Relaxed structures from a DFT study of these cases:
- a Si dangling bond (backed by three Si, a centre of the Pb family) with P in place of the Si near the interface of SiO2 on Si0.75Ge0.25(110) strained to Si
- a Si dangling bond (backed by three Si, a centre of the Pb family) near the interface of SiO2 on Si0.75Ge0.25(110) strained to Si

They can include metastable forms and reference structures, such as a clean host or a free molecule. Learned potentials proposed many of the starting structures, and made any amorphous part.

A periodic cell (Ge24H5O73PSi127, charge -2), relaxed in r2SCAN:
230
Lattice="10.8886 0 0 0 11.5491 0 -0.1192 0.8476 31.2664" pbc="T T T"
Si 1.504 4.109 0.55
Si 1.495 0.332 0.627
Si 7.942 2.173 0.636
Si 7.979 6.086 0.63
Si 2.865 6.048 0.687
Si 1.466 7.913 0.66
Si 2.736 9.893 0.705
Si 2.901 2.217 0.777
Si 6.691 4.147 0.838
Si 6.72 8.043 0.85
Si 8.08 9.944 0.816
Si 6.64 0.227 0.856
Si 0.021 4.128 2.45
Si 0.011 0.313 2.503
Si 9.502 2.21 2.451
Si 9.502 6.035 2.465
Ge 0.022 7.963 2.574
Si 9.548 9.936 2.618
Si 4.034 6.059 2.717
Si 3.998 9.918 2.686
Si 5.354 0.262 2.781
Si 4.05 2.193 2.786
Ge 5.409 4.132 2.811
Ge 5.401 8.007 2.796
Si 1.241 0.285 4.535
Si 8.178 2.198 4.467
Si 1.287 4.176 4.491
Si 8.212 6.055 4.505
Si 6.795 0.302 4.614
Ge 2.617 2.212 4.646
Si 2.675 6.057 4.613
Si 1.301 7.945 4.617
Ge 2.648 9.91 4.63
Ge 8.193 9.909 4.606
Si 6.871 4.135 4.662
Si 6.829 7.949 4.679
Si -0.025 0.248 6.513
Ge 9.485 2.181 6.489
Ge -0.005 4.165 6.505
Si 4.093 6.046 6.504
Si 9.502 6.097 6.469
Si 5.468 0.258 6.564
Ge 4.09 2.218 6.593
Si 5.485 4.153 6.558
Si -0.014 7.982 6.55
Si 5.44 7.973 6.573
Si 4.09 9.902 6.563
Si 9.525 9.894 6.589
Ge 8.135 6.067 8.433
Ge 1.354 0.271 8.477
Si 6.803 0.268 8.494
Si 2.717 2.224 8.54
Si 8.141 2.195 8.479
Si 1.345 4.108 8.49
Si 6.787 4.107 8.492
Ge 2.728 6.055 8.481
Si 1.347 8.011 8.476
Si 6.759 8.02 8.525
Si 2.756 9.882 8.499
Si 8.164 9.905 8.505
Si 9.506 2.187 10.401
Si 0.004 4.082 10.422
Si 4.096 6.096 10.446
Ge 9.569 6.068 10.414
Si 0.038 8.022 10.442
Si 9.535 9.904 10.414
Si -0.013 11.824 10.443
Ge 5.422 11.818 10.446
Si 4.025 2.2 10.474
Ge 5.426 4.123 10.457
Si 5.448 7.993 10.486
Si 4.051 9.867 10.461
Si 8.153 2.187 12.331
Si 2.696 2.184 12.41
Si 1.337 4.102 12.363
Si 6.799 4.093 12.409
Ge 2.695 6.066 12.365
Ge 8.159 6.05 12.398
Si 1.316 8.016 12.415
Si 6.76 7.989 12.444
Si 2.728 9.887 12.419
Ge 8.183 9.899 12.397
Si 1.366 11.802 12.366
Si 6.789 11.836 12.407
Si 4.078 2.167 14.326
Ge 9.555 2.208 14.261
Si 0.046 4.137 14.318
Si 5.441 4.069 14.321
Ge 4.108 6.061 14.346
Si 9.559 6.05 14.313
Si 5.432 11.814 14.333
Si -0.02 7.983 14.354
Si 5.435 8.032 14.398
Si 4.034 9.913 14.404
Si 9.507 9.875 14.393
Ge 0.062 11.778 14.379
Si 1.492 4.072 16.192
Si 6.766 4.075 16.244
Ge 8.093 6.048 16.198
Si 2.864 2.159 16.338
Ge 8.226 2.184 16.277
Si 2.722 6.033 16.286
Si 8.083 9.91 16.266
Si 6.76 11.829 16.266
Ge 1.293 7.972 16.385
Si 6.709 8.013 16.392
Si 2.715 9.91 16.389
Si 1.397 11.855 16.378
Si 0.194 4.182 18.088
Si 9.507 5.918 18.068
Si 9.683 2.309 18.19
Si 5.418 4.008 18.167
Si 4.043 5.949 18.206
Si 9.404 9.976 18.173
Si 5.407 11.864 18.177
P 4.048 2.176 18.315
Si 5.297 7.936 18.347
Si 10.646 7.964 18.282
Si -0.014 11.802 18.272
Si 3.995 9.988 18.377
O 8.663 2.711 19.434
O 8.554 5.456 19.351
O 6.356 3.978 19.537
O 1.027 4.343 19.526
O 8.474 10.163 19.54
O 6.361 11.803 19.533
O 3.146 5.939 19.594
O 0.843 11.577 19.669
O 6.093 7.674 19.799
O 3.142 10.274 19.784
Si 7.926 4.072 19.916
Si 1.921 5.334 20.442
Si 7.366 10.913 20.431
Si 0.291 7.928 20.543
Si 1.785 10.647 20.598
O 1.045 6.561 21.028
O 1.093 9.253 21.037
H 9.872 7.961 21.231
Si 6.093 8.22 21.309
O 6.602 9.757 21.282
O 8.161 4.127 21.498
O 8.034 11.928 21.502
O 2.488 4.511 21.705
O 4.619 8.232 22.004
O 1.986 11.46 21.978
O 6.979 7.251 22.287
O 3.123 2.106 22.631
O 4.956 4.006 22.604
Si 3.361 3.7 22.757
Si 8.697 4.6 22.923
Si 7.686 0.844 23.005
O 9.169 6.158 22.989
O 6.595 2.024 23.052
Si 2.095 0.985 23.172
O 9.951 3.713 23.402
Si 8.103 7.289 23.467
O 0.713 1.702 23.631
Si 6.083 3.435 23.63
Si 4.45 8.346 23.609
O 8.428 8.881 23.652
O 9.036 1.269 23.762
O 7.015 11.169 23.788
O 7.375 4.386 23.859
O 3.214 9.292 23.998
Si 10.207 2.3 24.154
O 4.124 6.871 24.22
O 2.934 4.076 24.288
O 5.828 8.927 24.251
Si 7.236 9.717 24.409
O 2.671 11.788 24.497
H 0.383 9.191 24.805
O 0.785 10.06 24.844
O 7.832 6.867 25.032
Si 2.383 10.27 24.987
O 5.342 3.299 25.075
Si 3.89 3.818 25.578
O 10.118 2.561 25.76
Si 3.607 6.714 25.752
O 2.003 6.981 25.839
O 7.604 9.927 25.969
O 10.291 7.179 26.11
O 9.079 4.904 26.326
O 3.991 5.253 26.333
Si 8.81 6.498 26.274
O 3.257 2.692 26.526
O 2.86 10.031 26.522
H 6.692 12.264 26.477
O 4.37 7.86 26.583
Si 9.463 3.456 26.943
Si 0.804 7.05 26.922
Si 6.779 10.898 26.991
O 5.311 10.289 27.172
Si 4.074 9.287 27.291
O 8.128 2.814 27.608
O 8.132 7.061 27.622
O 1.372 1.318 27.787
O 0.878 5.762 27.866
O 1.013 8.315 27.887
Si 2.649 2.287 27.955
O 10.481 3.596 28.197
O 7.484 10.887 28.442
O 9.867 12.041 28.548
O 2.176 3.642 28.71
O 9.689 9.44 28.706
O 3.744 1.492 28.843
Si 0.794 4.475 28.821
O 3.862 8.903 28.848
O 7.382 4.968 28.891
Si 7.449 3.369 28.979
Si 7.423 6.566 28.986
Si 0.541 12.137 28.965
O 5.923 2.858 29.051
O 5.913 7.157 29.063
Si 0.363 9.194 29.063
O 1.117 10.628 29.116
Si 8.938 10.824 29.099
Si 4.806 2.08 29.917
Si 4.77 8.001 29.855
O 8.302 2.926 30.292
O 8.316 6.997 30.276
O 0.673 1.349 30.385
O 0.554 4.888 30.36
O 0.491 8.521 30.518
O 3.781 6.994 30.648
O 8.863 10.914 30.699
O 5.536 0.925 30.773
H 3.543 10.757 30.815
O 3.995 3.069 30.901
O 5.533 9.012 30.851
H 5.607 5.04 30.977

A periodic cell (Ge24H5O73PSi127, charge -1, net moment 1 μB), relaxed in r2SCAN:
230
Lattice="10.8886 0 0 0 11.5491 0 -0.1192 0.8476 31.2664" pbc="T T T"
Si 1.506 4.1 0.545
Si 1.494 0.325 0.625
Si 7.938 2.164 0.632
Si 7.973 6.079 0.63
Si 2.863 6.041 0.682
Si 1.464 7.904 0.661
Si 2.73 9.885 0.708
Si 2.9 2.208 0.774
Si 6.687 4.137 0.836
Si 6.717 8.036 0.847
Si 8.078 9.937 0.813
Si 6.636 0.218 0.853
Si 0.009 0.304 2.509
Si 9.499 2.203 2.453
Si 0.022 4.12 2.455
Si 9.499 6.025 2.464
Ge 0.019 7.952 2.577
Si 9.544 9.927 2.623
Si 4.031 6.048 2.714
Si 3.994 9.907 2.693
Si 5.352 0.251 2.782
Si 4.046 2.183 2.788
Ge 5.406 4.123 2.811
Ge 5.399 7.995 2.796
Si 1.244 0.272 4.542
Si 8.17 2.192 4.467
Si 1.288 4.162 4.492
Si 8.207 6.045 4.499
Si 6.791 0.292 4.617
Si 2.673 6.046 4.61
Si 1.302 7.94 4.615
Ge 2.65 9.9 4.636
Ge 8.19 9.903 4.607
Ge 2.618 2.201 4.651
Si 6.864 4.128 4.66
Si 6.827 7.943 4.675
Si 10.861 0.244 6.514
Ge 9.479 2.172 6.484
Ge -0.009 4.155 6.503
Si 4.091 6.043 6.505
Si 9.503 6.089 6.467
Si 5.467 0.256 6.564
Ge 4.088 2.212 6.596
Si 5.481 4.147 6.558
Si -0.017 7.977 6.553
Si 5.441 7.969 6.575
Si 4.091 9.899 6.566
Si 9.523 9.889 6.586
Ge 8.134 6.065 8.43
Ge 1.357 0.27 8.476
Si 6.802 0.266 8.492
Si 2.716 2.223 8.54
Si 8.139 2.192 8.474
Si 1.346 4.108 8.486
Si 6.786 4.105 8.491
Ge 2.729 6.053 8.48
Si 1.348 8.004 8.479
Si 6.759 8.014 8.526
Si 2.754 9.878 8.504
Si 8.161 9.901 8.504
Si 9.507 2.189 10.397
Si 0.003 4.086 10.418
Si 4.097 6.094 10.44
Ge 9.566 6.068 10.406
Si 0.036 8.024 10.44
Si 9.534 9.904 10.414
Si -0.016 11.823 10.444
Ge 5.422 11.817 10.447
Si 4.028 2.203 10.475
Ge 5.429 4.126 10.457
Si 5.45 7.992 10.486
Si 4.054 9.865 10.466
Si 8.153 2.193 12.328
Si 2.698 2.189 12.41
Si 1.338 4.106 12.36
Si 6.8 4.099 12.407
Ge 2.696 6.069 12.362
Ge 8.161 6.053 12.393
Si 1.32 8.021 12.414
Si 6.765 7.994 12.442
Si 2.728 9.896 12.42
Ge 8.185 9.904 12.393
Si 1.367 11.807 12.364
Si 6.793 11.84 12.404
Si 4.081 2.175 14.323
Ge 9.554 2.218 14.256
Si 0.048 4.145 14.317
Si 5.444 4.077 14.322
Ge 4.112 6.069 14.343
Si 9.559 6.057 14.314
Si 5.437 11.826 14.327
Si -0.018 7.986 14.357
Si 5.438 8.038 14.397
Si 4.043 9.923 14.4
Si 9.511 9.881 14.387
Ge 0.059 11.791 14.369
Si 1.494 4.083 16.191
Si 6.765 4.082 16.247
Ge 8.092 6.055 16.196
Si 2.865 2.169 16.332
Ge 8.232 2.194 16.273
Si 2.729 6.042 16.28
Si 8.087 9.918 16.261
Si 6.768 11.841 16.258
Ge 1.295 7.976 16.383
Si 6.709 8.022 16.388
Si 2.715 9.917 16.383
Si 1.396 11.865 16.368
Si 0.195 4.193 18.089
Si 9.504 5.926 18.068
Si 9.685 2.319 18.192
Si 5.417 4.016 18.172
Si 4.044 5.957 18.207
Si 9.403 9.985 18.174
Si 5.413 11.874 18.174
P 4.051 2.182 18.307
Si 10.643 7.973 18.277
Si -0.015 11.81 18.271
Si 5.299 7.942 18.352
Si 4.003 9.996 18.373
O 8.546 5.463 19.342
O 8.657 2.72 19.426
O 6.354 3.983 19.54
O 1.031 4.348 19.521
O 8.47 10.169 19.533
O 6.367 11.814 19.525
O 3.135 5.954 19.583
O 0.853 11.586 19.657
O 6.097 7.68 19.798
O 3.142 10.282 19.769
Si 7.924 4.081 19.92
Si 1.921 5.339 20.444
Si 7.366 10.92 20.433
Si 0.293 7.935 20.544
Si 1.79 10.656 20.594
O 1.04 6.566 21.024
O 1.099 9.26 21.024
H 9.868 7.971 21.221
Si 6.095 8.224 21.312
O 6.596 9.764 21.273
O 8.171 4.137 21.496
O 8.036 11.933 21.5
O 2.495 4.517 21.701
O 4.62 8.232 22.003
O 1.992 11.467 21.97
O 6.987 7.257 22.284
O 3.124 2.111 22.625
O 4.958 4.01 22.603
Si 3.364 3.703 22.758
Si 8.7 4.605 22.928
Si 7.688 0.848 23.007
O 6.597 2.028 23.047
O 9.172 6.163 22.992
Si 2.098 0.989 23.17
O 9.953 3.716 23.404
Si 8.105 7.293 23.471
O 0.715 1.704 23.626
Si 6.084 3.437 23.631
Si 4.45 8.348 23.61
O 8.429 8.886 23.655
O 9.039 1.272 23.761
O 7.017 11.172 23.786
O 7.376 4.388 23.858
O 3.213 9.293 23.995
Si 10.21 2.301 24.154
O 4.124 6.873 24.221
O 5.828 8.93 24.248
O 2.934 4.077 24.287
Si 7.235 9.721 24.412
O 2.674 11.789 24.492
H 0.376 9.199 24.815
O 0.784 10.066 24.839
O 7.834 6.869 25.036
Si 2.381 10.272 24.984
O 5.341 3.296 25.073
Si 3.89 3.818 25.579
O 10.122 2.559 25.761
Si 3.61 6.714 25.754
O 2.007 6.981 25.846
O 7.599 9.931 25.973
O 10.294 7.177 26.117
O 9.08 4.902 26.328
O 3.994 5.253 26.333
Si 8.813 6.496 26.276
H 6.691 0.72 26.487
O 3.254 2.695 26.53
O 2.856 10.028 26.52
O 4.375 7.861 26.584
Si 9.465 3.454 26.941
Si 0.808 7.046 26.927
Si 6.775 10.9 26.996
O 5.306 10.293 27.178
Si 4.072 9.287 27.289
O 8.13 2.812 27.609
O 8.135 7.055 27.627
O 1.371 1.314 27.794
O 0.882 5.759 27.873
O 1.013 8.309 27.899
Si 2.647 2.285 27.957
O 10.479 3.592 28.199
O 7.479 10.882 28.45
O 9.864 12.036 28.551
O 2.174 3.634 28.725
O 9.685 9.434 28.711
O 3.742 1.488 28.847
Si 0.792 4.47 28.823
O 3.86 8.9 28.849
O 7.38 4.962 28.904
Si 7.453 3.363 28.98
Si 7.425 6.561 28.988
Si 0.537 12.132 28.967
O 5.929 2.846 29.061
O 5.918 7.156 29.073
Si 0.358 9.189 29.068
O 1.112 10.623 29.129
Si 8.934 10.819 29.1
Si 4.807 2.07 29.917
Si 4.768 7.998 29.853
O 8.307 2.92 30.296
O 8.318 6.987 30.283
O 0.662 1.341 30.393
O 0.547 4.88 30.366
O 0.479 8.519 30.529
O 3.782 6.989 30.649
O 8.866 10.91 30.704
O 5.53 0.911 30.778
H 3.548 10.749 30.828
O 4.002 3.058 30.912
O 5.523 9.008 30.86
H 5.597 5.033 30.982

A periodic cell (Ge24H5O73PSi127), relaxed in r2SCAN:
230
Lattice="10.8886 0 0 0 11.5491 0 -0.1192 0.8476 31.2664" pbc="T T T"
Si 1.512 4.102 0.539
Si 1.5 0.329 0.618
Si 7.944 2.166 0.626
Si 7.978 6.083 0.625
Si 2.867 6.043 0.675
Si 1.469 7.907 0.655
Si 2.734 9.888 0.703
Si 2.906 2.21 0.769
Si 6.694 4.139 0.832
Si 6.722 8.04 0.842
Si 8.083 9.94 0.806
Si 6.642 0.221 0.85
Si 0.015 0.308 2.507
Si 9.505 2.206 2.452
Si 0.029 4.124 2.454
Si 9.505 6.028 2.461
Ge 0.025 7.955 2.575
Si 9.55 9.929 2.62
Si 4.036 6.05 2.709
Si 3.999 9.909 2.692
Si 5.357 0.253 2.78
Si 4.053 2.186 2.785
Ge 5.413 4.126 2.806
Ge 5.404 7.997 2.792
Si 1.25 0.273 4.543
Si 8.171 2.196 4.463
Si 1.295 4.161 4.49
Si 8.211 6.045 4.492
Si 6.794 0.292 4.615
Ge 2.624 2.202 4.647
Si 2.678 6.048 4.603
Si 1.31 7.946 4.612
Ge 2.656 9.904 4.635
Ge 8.194 9.906 4.601
Si 6.866 4.131 4.656
Si 6.834 7.948 4.67
Si 10.863 0.246 6.511
Ge 9.477 2.171 6.479
Ge -0.009 4.151 6.497
Si 4.091 6.043 6.506
Si 9.508 6.088 6.465
Si 5.468 0.259 6.56
Ge 4.086 2.209 6.595
Si 5.481 4.145 6.554
Si -0.015 7.98 6.552
Si 5.445 7.972 6.571
Si 4.092 9.899 6.563
Si 9.522 9.891 6.58
Ge 8.136 6.061 8.425
Ge 1.356 0.267 8.475
Si 6.801 0.265 8.49
Si 2.714 2.22 8.539
Si 8.137 2.189 8.468
Si 1.346 4.106 8.485
Si 6.785 4.102 8.491
Ge 2.73 6.05 8.477
Si 1.349 7.995 8.48
Si 6.761 8.005 8.526
Si 2.751 9.873 8.503
Si 8.157 9.898 8.499
Si 9.5 2.186 10.396
Si 0.001 4.084 10.417
Si 4.09 6.085 10.435
Ge 9.556 6.06 10.402
Si 0.029 8.017 10.437
Si 9.525 9.899 10.416
Si -0.022 11.819 10.443
Ge 5.418 11.814 10.448
Si 4.024 2.201 10.476
Ge 5.429 4.123 10.458
Si 5.447 7.985 10.484
Si 4.05 9.86 10.473
Si 8.147 2.19 12.327
Si 2.692 2.185 12.41
Si 1.333 4.099 12.361
Si 6.795 4.093 12.41
Ge 8.155 6.046 12.393
Ge 2.689 6.063 12.359
Si 1.318 8.017 12.416
Si 6.764 7.989 12.444
Si 2.72 9.897 12.422
Ge 8.181 9.9 12.393
Si 1.359 11.804 12.365
Si 6.789 11.831 12.404
Si 4.071 2.169 14.324
Ge 9.542 2.213 14.257
Si 0.041 4.138 14.32
Si 5.437 4.07 14.326
Si 9.55 6.05 14.32
Ge 4.104 6.063 14.345
Si 5.431 11.823 14.325
Si -0.022 7.977 14.364
Si 5.434 8.029 14.398
Si 4.04 9.916 14.397
Si 9.506 9.873 14.385
Ge 0.049 11.789 14.367
Si 1.486 4.08 16.197
Ge 8.084 6.049 16.199
Si 2.858 2.165 16.333
Ge 8.226 2.19 16.275
Si 6.756 4.076 16.255
Si 2.725 6.037 16.28
Si 8.083 9.912 16.26
Si 6.767 11.838 16.256
Ge 1.289 7.967 16.387
Si 6.703 8.015 16.388
Si 2.707 9.91 16.382
Si 1.389 11.86 16.366
Si 0.189 4.19 18.098
Si 9.496 5.923 18.073
Si 9.678 2.314 18.197
Si 5.41 4.013 18.185
Si 4.038 5.953 18.212
Si 9.395 9.983 18.177
Si 5.411 11.872 18.176
P 4.046 2.176 18.307
Si 10.635 7.971 18.281
Si -0.02 11.806 18.276
Si 5.294 7.937 18.361
Si 4.003 9.993 18.374
O 8.529 5.46 19.336
O 8.643 2.717 19.419
O 6.345 3.978 19.549
O 1.028 4.34 19.524
O 8.46 10.167 19.529
O 6.366 11.816 19.52
O 3.113 5.961 19.573
O 0.853 11.58 19.652
O 6.093 7.679 19.799
O 3.139 10.283 19.76
Si 7.918 4.078 19.928
Si 7.36 10.922 20.436
Si 1.914 5.336 20.451
Si 0.291 7.935 20.552
Si 1.792 10.656 20.597
O 1.026 6.559 21.024
O 1.105 9.256 21.019
H 9.863 7.981 21.218
Si 6.092 8.224 21.318
O 6.586 9.766 21.267
O 8.184 4.134 21.497
O 8.035 11.936 21.496
O 2.501 4.518 21.7
O 4.615 8.231 22.002
O 1.996 11.471 21.966
O 6.988 7.26 22.283
O 3.128 2.113 22.62
O 4.961 4.014 22.603
Si 3.369 3.704 22.762
Si 8.707 4.609 22.932
Si 7.691 0.853 23.006
O 6.6 2.033 23.041
O 9.174 6.169 22.987
Si 2.103 0.992 23.17
O 9.961 3.723 23.407
Si 8.107 7.297 23.472
O 0.719 1.707 23.621
Si 6.088 3.44 23.631
Si 4.447 8.349 23.611
O 8.427 8.89 23.654
O 9.043 1.278 23.753
O 7.02 11.176 23.783
O 7.379 4.392 23.855
O 3.208 9.293 23.994
Si 10.215 2.304 24.152
O 4.127 6.874 24.223
O 5.827 8.936 24.243
O 2.938 4.076 24.29
Si 7.234 9.726 24.412
O 2.678 11.789 24.489
H 0.368 9.209 24.842
O 0.783 10.074 24.839
O 7.839 6.871 25.036
Si 2.38 10.273 24.985
O 5.346 3.297 25.073
Si 3.896 3.82 25.581
O 10.127 2.558 25.76
Si 3.617 6.716 25.758
O 2.013 6.982 25.852
O 7.594 9.935 25.974
O 10.3 7.18 26.119
O 9.086 4.904 26.327
O 4.002 5.254 26.335
Si 8.82 6.498 26.274
H 6.689 0.726 26.489
O 3.261 2.699 26.535
O 2.856 10.028 26.52
O 4.382 7.864 26.587
Si 9.471 3.455 26.938
Si 0.813 7.049 26.93
Si 6.772 10.906 26.997
O 5.304 10.3 27.186
Si 4.073 9.29 27.289
O 8.135 2.815 27.607
O 8.142 7.055 27.628
O 1.376 1.317 27.798
O 0.884 5.765 27.881
O 1.017 8.312 27.903
Si 2.651 2.289 27.959
O 10.483 3.592 28.199
O 7.479 10.888 28.452
O 9.866 12.041 28.55
O 2.177 3.636 28.733
O 9.685 9.438 28.712
Si 0.794 4.471 28.822
O 3.743 1.492 28.855
O 7.386 4.964 28.915
O 3.86 8.901 28.85
Si 7.461 3.365 28.977
Si 7.433 6.563 28.987
Si 0.539 12.135 28.966
O 5.939 2.846 29.066
O 5.927 7.161 29.079
Si 0.359 9.193 29.068
O 1.113 10.627 29.138
Si 8.936 10.823 29.095
Si 4.773 8.002 29.849
Si 4.813 2.072 29.917
O 8.316 2.921 30.296
O 8.327 6.99 30.285
O 0.66 1.344 30.396
O 0.545 4.878 30.37
O 0.476 8.524 30.533
O 3.791 6.989 30.652
O 8.872 10.915 30.703
O 5.532 0.912 30.783
H 3.562 10.752 30.833
O 4.015 3.062 30.919
O 5.521 9.012 30.864
H 5.599 5.036 30.983

A periodic cell (Ge24H5O73PSi127), relaxed in HSE06:
230
Lattice="10.8886 0 0 0 11.5491 0 -0.1192 0.8476 31.2664" pbc="T T T"
Si 1.509 4.097 0.548
Si 1.501 0.324 0.642
Si 7.939 2.169 0.648
Si 7.97 6.083 0.635
Si 2.862 6.041 0.681
Si 1.467 7.905 0.669
Si 2.732 9.884 0.728
Si 2.903 2.208 0.786
Si 6.689 4.14 0.849
Si 8.067 9.942 0.813
Si 6.633 0.227 0.866
Si 6.713 8.037 0.852
Si 0.007 0.307 2.519
Si 9.501 2.206 2.467
Si 0.022 4.124 2.46
Si 9.497 6.025 2.469
Ge 0.016 7.953 2.584
Si 9.543 9.93 2.621
Si 4.028 6.048 2.716
Si 3.995 9.909 2.71
Si 5.35 0.253 2.795
Si 4.051 2.185 2.798
Ge 5.409 4.128 2.823
Ge 5.396 7.995 2.804
Si 8.166 2.195 4.471
Si 1.288 4.164 4.492
Si 8.208 6.044 4.497
Si 1.24 0.271 4.551
Si 6.79 0.293 4.623
Si 2.672 6.048 4.607
Si 1.304 7.944 4.62
Ge 2.649 9.904 4.648
Ge 8.189 9.906 4.604
Ge 2.615 2.202 4.654
Si 6.865 4.132 4.668
Si 6.831 7.944 4.678
Si 10.856 0.243 6.516
Ge 9.472 2.169 6.483
Ge -0.014 4.152 6.499
Si 4.088 6.043 6.505
Si 9.504 6.09 6.466
Si 5.465 0.258 6.564
Ge 4.083 2.209 6.597
Si 5.477 4.146 6.558
Si -0.021 7.981 6.556
Si 5.44 7.971 6.575
Si 4.091 9.898 6.57
Si 9.518 9.889 6.582
Ge 8.13 6.062 8.422
Ge 1.354 0.265 8.475
Si 6.799 0.265 8.49
Si 2.709 2.221 8.539
Si 8.131 2.189 8.469
Si 1.343 4.106 8.485
Si 6.781 4.101 8.491
Ge 2.725 6.051 8.475
Si 1.345 7.997 8.479
Si 6.755 8.007 8.526
Si 2.749 9.871 8.505
Si 8.152 9.898 8.498
Si 9.496 2.185 10.391
Si -0.003 4.082 10.413
Si 4.087 6.088 10.431
Ge 9.555 6.061 10.396
Si 0.027 8.021 10.432
Si 9.522 9.899 10.411
Si -0.028 11.818 10.439
Ge 5.413 11.813 10.444
Si 4.018 2.2 10.473
Ge 5.424 4.123 10.454
Si 5.444 7.986 10.483
Si 4.046 9.857 10.472
Si 8.143 2.19 12.318
Si 2.686 2.184 12.402
Si 1.331 4.098 12.353
Si 6.793 4.092 12.402
Ge 8.152 6.047 12.385
Ge 2.683 6.066 12.352
Si 1.313 8.021 12.408
Si 6.76 7.989 12.44
Si 2.717 9.897 12.416
Ge 8.178 9.901 12.388
Si 1.357 11.801 12.355
Si 6.786 11.832 12.398
Ge 9.543 2.213 14.243
Si 4.068 2.167 14.308
Si 0.041 4.14 14.31
Si 5.432 4.068 14.31
Ge 4.103 6.064 14.335
Si 9.551 6.05 14.309
Si 5.427 11.823 14.314
Si -0.025 7.978 14.354
Si 5.431 8.032 14.391
Si 4.037 9.917 14.387
Si 9.503 9.871 14.378
Ge 0.049 11.787 14.356
Si 1.491 4.078 16.181
Si 6.755 4.073 16.23
Ge 8.077 6.05 16.181
Si 8.077 9.912 16.249
Si 6.763 11.838 16.24
Si 2.863 2.164 16.317
Ge 8.224 2.189 16.259
Si 2.723 6.037 16.27
Ge 1.284 7.967 16.376
Si 6.697 8.018 16.381
Si 2.703 9.91 16.367
Si 1.393 11.861 16.35
Si 0.191 4.193 18.079
Si 9.494 5.92 18.05
Si 9.682 2.317 18.177
Si 5.415 4.006 18.156
Si 4.042 5.944 18.195
Si 9.392 9.989 18.162
Si 5.407 11.87 18.158
P 4.051 2.175 18.282
Si 10.622 7.972 18.264
Si -0.019 11.81 18.253
Si 5.283 7.937 18.353
Si 3.994 9.996 18.358
O 8.533 5.452 19.311
O 8.657 2.717 19.403
O 6.355 3.969 19.512
O 1.026 4.345 19.504
O 8.466 10.187 19.515
O 6.358 11.804 19.501
O 3.128 5.93 19.559
O 0.85 11.589 19.629
O 3.13 10.296 19.739
O 6.075 7.683 19.792
Si 7.921 4.073 19.903
Si 1.917 5.33 20.432
Si 7.357 10.924 20.421
Si 0.292 7.933 20.53
Si 1.782 10.663 20.574
O 1.044 6.567 20.99
O 1.099 9.261 20.98
H 9.875 7.969 21.214
O 6.594 9.76 21.246
Si 6.093 8.224 21.31
O 8.174 4.134 21.472
O 8.014 11.94 21.486
O 2.483 4.517 21.691
O 4.625 8.235 22.005
O 1.966 11.468 21.95
O 6.992 7.263 22.273
O 3.081 2.108 22.599
O 4.935 3.984 22.588
Si 3.342 3.692 22.749
Si 8.681 4.599 22.913
Si 7.672 0.839 23
O 6.585 2.019 23.046
O 9.157 6.154 22.977
Si 2.067 0.985 23.157
O 9.921 3.702 23.399
Si 8.102 7.287 23.469
O 0.685 1.693 23.617
Si 6.064 3.427 23.617
Si 4.453 8.35 23.611
O 8.43 8.876 23.652
O 9.02 1.257 23.757
O 7.346 4.392 23.822
O 7.004 11.154 23.762
O 3.232 9.312 23.989
Si 10.184 2.29 24.151
O 4.102 6.884 24.219
O 5.84 8.909 24.246
O 2.923 4.062 24.279
Si 7.238 9.714 24.404
O 2.656 11.792 24.473
H 0.402 9.18 24.832
O 0.799 10.05 24.839
O 7.847 6.862 25.034
Si 2.391 10.277 24.98
O 5.329 3.293 25.061
Si 3.881 3.816 25.568
O 10.098 2.554 25.755
Si 3.6 6.715 25.753
O 1.999 6.978 25.863
O 7.604 9.943 25.958
O 10.293 7.162 26.142
O 9.065 4.895 26.333
O 3.989 5.251 26.314
Si 8.811 6.488 26.282
H 6.675 0.722 26.476
O 3.251 2.701 26.532
O 2.879 10.038 26.511
O 4.368 7.855 26.586
Si 9.464 3.453 26.942
Si 0.806 7.049 26.948
Si 6.78 10.905 26.984
O 5.324 10.278 27.185
Si 4.083 9.285 27.285
O 8.141 2.815 27.637
O 8.127 7.044 27.632
O 1.389 1.313 27.824
O 0.892 5.779 27.912
O 1.007 8.319 27.908
Si 2.658 2.295 27.962
O 10.495 3.602 28.184
O 7.498 10.899 28.43
O 9.882 12.039 28.574
O 2.18 3.641 28.728
O 9.69 9.443 28.735
Si 0.799 4.471 28.827
O 3.873 8.899 28.846
O 3.76 1.512 28.851
O 7.388 4.964 28.936
Si 7.469 3.369 29.004
Si 7.427 6.56 28.998
Si 0.552 12.13 28.989
O 5.949 2.854 29.099
O 5.922 7.15 29.092
Si 0.362 9.195 29.081
Si 8.939 10.828 29.102
O 1.121 10.623 29.154
Si 4.813 2.083 29.932
Si 4.77 7.998 29.855
O 8.32 2.933 30.324
O 8.315 6.99 30.297
O 0.672 1.331 30.419
O 0.552 4.859 30.378
O 0.485 8.527 30.543
O 3.78 6.997 30.658
O 8.839 10.919 30.704
O 5.521 0.924 30.804
O 4.001 3.062 30.93
O 5.519 9.001 30.872
H 3.562 10.749 30.86
H 5.592 5.031 31.003
